First-principles data

With r2SCAN+U, we obtain for orthorhombic Cr2O3F in Amm2 a volume of 10.0 Å³ per atom.